First-principles data

crystal & space group & functional & result \\
\hline
W$_{2}$Mo & Fmmm & r2SCAN & plasma frequency 7.41 eV; rms Fermi velocity 8.87 ×10⁵ m/s; resistivity times mean free path 8.41 ×10⁻¹⁶ Ω m²; lowest plasma frequency 7.11 eV; highest plasma frequency 7.66 eV; resistivity times mean free path along best axis 7.71 ×10⁻¹⁶ Ω m² \\
CaMgAg4 & F-43m & r2SCAN & plasma frequency 6.20 eV; rms Fermi velocity 8.12 ×10⁵ m/s; resistivity times mean free path 11.3 ×10⁻¹⁶ Ω m² \\
KPb2Cl6 & P42/mnm & r2SCAN+rVV10 & plasma frequency 1.58 eV; rms Fermi velocity 3.35 ×10⁵ m/s; resistivity times mean free path 66.5 ×10⁻¹⁶ Ω m²; lowest plasma frequency 0.54 eV; highest plasma frequency 1.90 eV; resistivity times mean free path along best axis 46.1 ×10⁻¹⁶ Ω m² \\
Ti$_{6}$NiGe$_{2}$ & P$\bar{6}$2m & r2SCAN & plasma frequency 1.49 eV; rms Fermi velocity 1.51 ×10⁵ m/s; resistivity times mean free path 38.7 ×10⁻¹⁶ Ω m²; lowest plasma frequency 1.32 eV; highest plasma frequency 1.78 eV; resistivity times mean free path along best axis 26.7 ×10⁻¹⁶ Ω m² \\